Calculations on a Zn atom (bonded to 4 O and 1 H; to 3 O without the defect; 1.76 Å from the defect) at an O vacancy holding one H (charge +1; as H on metal; the missing O was bonded to 1 Ga and 2 Zn; nearest metals Zn at 2.1 Å, Ga at 2.2 Å, Zn at 2.5 Å, Zn at 3.3 Å and Ga at 3.8 Å) in InGaZnO4 (amorphous, low density, 5.53 g/cm³) with r2SCAN meta-GGA (remark: not checked against measurements; a learned potential made the glass; includes a lasting rearrangement of the glass; without the cell's charged background, about 0.2 eV higher per unit of positive charge; with the core hole its sign may differ) yield an initial-state Zn 1s core-level binding energy shift relative to the Zn average in the defect-free film of 0.35 eV and a change in the atom's initial-state Zn 1s binding energy on introducing the defect of 0.28 eV.
With transition-state theory on RPBE//r2SCAN+rVV10, we obtain for the reaction O-H* + O-Hf(NMe2)3* → (O)2Hf(NMe2)2* + HNMe2 (later ligand exchange; following O-H* + Hf(NMe2)4 → O-Hf(NMe2)3* + HNMe2; the grafted Hf is bonded to two O of the surface) on hydroxylated monoclinic HfO2(-111) with 2.3×10¹⁴ cm⁻² terminal and 2.3×10¹⁴ cm⁻² bridging OH groups (1.31 nm² simulation cell) (remark: r2SCAN+rVV10 missed its lab check on barriers; the products lie above the transition state) a lg(k/s⁻¹) at 100 °C of 0.0, a lg(k/s⁻¹) at 200 °C of 2.8, a lg(k/s⁻¹) at 300 °C of 4.7 and a lg(k/s⁻¹) at 400 °C of 6.0.
Calculations on an extra Re atom in amorphous WN (relaxed from the largest voids, mean over sites) with r2SCAN meta-GGA (remark: not checked against measurements; a learned potential made the glass; the glass settled further at some sites) yield a formation energy in the Re-rich limit (bulk Re reference) of 0.94 eV.
With RPBE on r2SCAN+rVV10 geometries, we obtain for single rhodium atom on free-standing monolayer 1H-MoS2 with O in place of both S atoms of one column (remark: the same calculation in r2SCAN+rVV10 missed its lab check) an energy of the transition state for crossing the sheet, with the free atom as zero of 1.52 eV and a ΔETS for passing through the sheet (ref. adatom on pristine sheet) of 3.88 eV.
With rev-vdW-DF2//r2SCAN+rVV10, we obtain for a rearranged form of amorphous SiO2 with F, after replacing 4.1 O per nm² by 2 F each (1.45 nm² cell) (remark: a rebuilt layer, which a real surface needn't reach; one patch of a glass that a learned potential made) a ΔE_vac vs. the unmodified surface (referenced to the potential deep in the slab) of 0.10 eV.
Calculations on an isolated Mo atom adsorbed on Cu(111) covered by two pseudomorphic Co overlayers with transition-state theory on PBEsol (remark: not checked against measurements; the added element's arrangement is assumed) yield a hopping rate per path in the easiest direction at 25 °C of 260000 s⁻¹, a hopping rate per path in the easiest direction at 100 °C of 7.2e+06 s⁻¹, a hopping rate per path in the easiest direction at 250 °C of 3.1e+08 s⁻¹ and a hopping rate per path in the easiest direction at 400 °C of 2.5e+09 s⁻¹.
Calculations on the •Si≡Si3 defect near the HfO2/Si(001) interface (0.7 Å into the Si from interface 2, the lower (001) face of Si against HfO2, total charge 0, reaction: Si• + H2 → Si-H + H) with r2SCAN meta-GGA (remark: one path at one site in one model; the released atom ends up bonded, not free; the same calculation in HSE06 missed its lab check) yield an energy of the initial state with respect to the neutral dangling bond plus free H2 of 0.00 eV, a saddle-point energy relative to the neutral dangling bond and H2 at infinite separation of 0.88 eV, a relative energy of the final state (zero: separated neutral dangling bond and H2 gas molecule) of -0.06 eV and an energy of the separated products relative to the separated reactants of 1.23 eV.
Calculations on the reaction Hf(NMe2)4 → Hf(NMe2)3* + NMe2* (Hf(NMe2)4 = tetrakis(dimethylamido)hafnium) at a full inhibitor layer of trimethoxy(propyl)silane (bound by Si(nPr)(OMe)3 → SiC5H13O2* + CH3O*; 1.3 per nm²), less one molecule per cell, on bare C54-TiSi2(001) (1.57 nm² cell) with rev-vdW-DF2//r2SCAN+rVV10 (remark: not checked against measurements; the slab has a lower form) yield an ETS − E(separated reactants) of -2.56 eV, a surface reaction barrier starting from the adsorbed state of 0.64 eV, an inhibitor-induced shift in transition-state energy (inhibited minus uninhibited surface, each at its best site) of 0.05 eV and an energy change of reaction from isolated reactants to adsorbed products of -2.92 eV.